Crystal & Symmetry & Functional & Mean atomic volume [Å³ per atom] \\
\hline
BiNiO3 & Pm & r2SCAN+U & 12 \\
PbNbSe$_{3}$ & #28 & r2SCAN & 27 \\